First-principles data

r2SCAN+rVV10 predicts that a gain peak (mostly the antisymmetric deformation of CH3 bonded to N) in the infrared difference spectrum (after less before, reacting groups only, field normal to the surface, 20 cm-1 line width) of the step O-H* + HfCp(NMe2)3 → O-Hf(C5H5)(NMe2)2* + HNMe2 on α-cristobalite SiO2(101) surface with 4.9 single silanol groups per nm² (1.6 nm² surface cell) (remark: such values missed their lab check in r2SCAN+rVV10; the product may have lower forms) has a ν̃_harm of 1485 1/cm. rev-vdW-DF2 gives the band of the rock of CH3 bonded to Si (mixed with the antisymmetric Si-C stretch of CH3 bonded to Si; the 4th highest in wavenumber of 4 such; 2 modes per cell) at the reacting site after the step SiMe3(NMe2) → SiMe3* + NMe2* on bare InP(110) (1.5 nm² cell) (remark: the product may have lower forms) an intensity-weighted band centre (harmonic) of 689 1/cm. rev-vdW-DF2 predicts that the band of the skeletal bend at Mo bonded to four O (mixed with the motion of the slab's own bonds; one mode per cell) at the reacting site after the step O-H* + O-MoO2Cl* → (O)2MoO2* + HCl (earlier: MoO2Cl2 binds at O-H and loses Cl as HCl) on Si(100)-(2×1), with one OH and one H on each dimer, and every OH on the same side of the row (1.2 nm² cell) (remark: the product may have lower forms; less sure, as it couples to atoms that were held) has a ν̃_harm of 324 1/cm. HSE06 at r2SCAN's lattice gives Si on the Al site next to the Al vacancy (SiAl–VAl) in wurtzite AlN in P6_3mc (charge -2, C1 symmetry, local vibrational mode: the only one, mainly a stretch of N-Si) a ν_harm of 995 1/cm. rev-vdW-DF2 predicts that the band of the rock of NH2 bonded to Si (2 modes per cell) at the reacting site after the step N-H* + SiPh(OMe)3 → N-SiPh(OMe)2* + MeOH on (0001)-oriented β-Si3N4 with 6.0 NH2 and 6.0 NH surface species per nm² (1.5 nm² surface cell) (remark: such values missed their lab check in r2SCAN+rVV10; the product may have lower forms) has an intensity-weighted band centre (harmonic) of 900 1/cm. HSE06 at r2SCAN's lattice gives C on the O site next to Sr on the Zr site (CO–SrZr) in monoclinic ZrO2 (charge -2, at a 4-fold site of O, C1 symmetry, local vibrational mode: the only one, an asymmetric Zr-C-Zr stretch) (remark: its lab check passed, but had no case like this; the structure may be metastable in r2SCAN) a ν_harm of 881 1/cm. DFT-r2SCAN predicts that Sb on Si's site next to interstitial O in zinc-blende SiGe in F-43m (an ordered alloy, charge -1, Cs symmetry, local vibrational mode: the 2nd highest of 8) has a ν_harm of 542 1/cm, a harmonic vibrational frequency (64-site supercell, single k-point) of 545 1/cm and a harmonic frequency ω with the defect oxygen atom labeled as ¹⁸O instead of ¹⁶O of 525 1/cm. HSE06 at r2SCAN's lattice gives Mg on the Ga site next to Si on the Ga site (MgGa–SiGa) in cubic GaP (charge 0, Cs symmetry, local vibrational mode: the highest of 4 found about its light atoms, mainly a stretch of P-Si) a harmonic vibrational frequency (64-site supercell, single k-point) of 487 1/cm. RPBE at r2SCAN's lattice predicts that B on Ga's site next to Cd on Ga's site in wurtzite GaN in P63mc (charge -1, C1 symmetry, local vibrational mode: the highest of 7, mainly a stretch of N-B) has a ν_harm of 842 1/cm. RPBE at r2SCAN's lattice gives Al on the Zn site next to Na on the Zn site (AlZn–NaZn) in zinc-blende ZnS (charge 0, Cs symmetry, local vibrational mode: the 3rd highest of 5 found about its light atoms) (remark: the defect has a further local mode, which wasn't calculated) a harmonic vibrational frequency (64-site supercell, single k-point) of 424 1/cm. DFT-PBEsol predicts that the band of the Hf-Cl stretch of Cl bonded to Hf (the higher in wavenumber of 2 such; one mode per cell) at the reacting site before the step O-H* + O-HfCl3* → (O)2HfCl2* + HCl (earlier: HfCl4 binds at O-H and loses Cl as HCl; one surface proton had also moved) on HfO2(001) (monoclinic, hydroxylated, 7.6 bridging OH/nm²) (1.1 nm² surface cell) (remark: such values missed their lab check in r2SCAN+rVV10) has a ν̃_harm of 343 1/cm. DFT-PBEsol predicts that the band of the W-F stretch of F bonded to W (one mode per cell) at the reacting site after the step O-WF5* + H2O → O-WF4(OH)* + HF (earlier: WF6 binds at O-H and loses F as HF) on a-InGaZnO4 surface at a coverage of 6.9 OH/nm² (1.2 nm² surface cell) (remark: such values missed their lab check in r2SCAN+rVV10; one small patch, and a learned potential made the glass; the product may have lower forms) has a ν̃_harm of 592 1/cm. RPBE at r2SCAN's lattice predicts that Ge on Y's site next to N on O's site in cubic Y2O3 in Ia-3 (charge +1, C1 symmetry, local vibrational mode: the 2nd highest of 4, mainly a stretch of Ge-N) (remark: its lab check passed, but had no case like this) has a ν_harm of 632 1/cm. rev-vdW-DF2 predicts that the band of the Si-O stretch of O bonded to three Mo and Si (mixed with the symmetric Mo-O stretch of O bonded to three Mo and Si; one mode per cell) at the reacting site after the step SiMe3(NMe2) → SiMe3* + NMe2* on (2×1)-O on Mo(110), 0.5 ML, threefold hollow adsorption (1.1 nm² surface cell) (remark: such values missed their lab check in r2SCAN+rVV10; the product may have lower forms) has a ν̃_harm of 720 1/cm. rev-vdW-DF2 gives the band of the bend of OH bonded to two Al (mixed with the bend of OH bonded to two Al and Hf; the 3rd highest in wavenumber of 3 such; one mode per cell) at the reacting site before the step O-H* + (O)2HfCl2* → (O)3HfCl* + HCl (earlier: HfCl4 binds at O-H and loses Cl as HCl, then the grafted group loses Cl as HCl to another O-H) on hydroxylated α-Al2O3(0001), with 15.3 bridging OH per nm² (1.4 nm² cell) (remark: such values missed their lab check in r2SCAN+rVV10) a ν̃_harm of 813 1/cm. DFT-PBEsol predicts that the band of the skeletal bend at N bonded to two C and two Ru (mixed with the rock of CH3 bonded to N; symmetric Ru-N stretch of N bonded to two C and two Ru; the highest in wavenumber of 3 such; one mode per cell) at the reacting site before the step NMe2* → MeN=CH2* + H* (earlier: NMe2 is adsorbed alone) on bare Ru(0001) (1.0 nm² cell) (remark: such values missed their lab check in r2SCAN+rVV10) has a ν̃_harm of 500 1/cm. DFT-PBEsol predicts that the band of the bend of IrH bonded to 9 Ir (the lower in wavenumber of 2 such; one mode per cell) at the reacting site before the step Et* + H* → C2H6 (earlier: C2H6 dissociates at a bond to H) on clean Ir(111) surface (1.0 nm² surface cell) (remark: such values missed their lab check in r2SCAN+rVV10) has a ν̃_harm of 366 1/cm. DFT-r2SCAN predicts that Sn on the In site next to the O self-interstitial (Sn_In–O_i) in bixbyite In2O3 in Ia-3 (charge +1, C1 symmetry, further mode above the host's phonon bands: the only one, largest on an O with 1 Sn and 3 In as neighbours) has a ν_harm of 663 1/cm. DFT-r2SCAN predicts that S on the Si site (SSi) in 4H-SiC (4H polytype, charge 0, Cs symmetry, further mode above the host's phonon bands: the highest of 2, largest on a C with 3 Si as neighbours) has a ν_harm of 1012 1/cm. DFT-PBEsol predicts that S on Ge's site next to interstitial F in diamond-cubic Ge in Fd-3m (at the measured lattice, charge +1, C3v symmetry, local vibrational mode: the only one, mainly a stretch of Ge-F) (remark: the cell may be too small) has a harmonic vibrational frequency (64-site supercell, single k-point) of 409 1/cm. r2SCAN+rVV10 gives the band of the skeletal bend at Sn bonded to six O (mixed with the Hf-O stretch of O bonded to Hf and three Sn; skeletal bend at Hf bonded to three Cl and three O; one mode per cell) at the reacting site after the step HfCl4 → HfCl3* + Cl* on adsorbate-free rutile SnO2(110) (1.3 nm² surface cell) (remark: such values missed their lab check in r2SCAN+rVV10; the product may have lower forms; less sure, as it couples to atoms that were held) a ν̃_harm of 370 1/cm.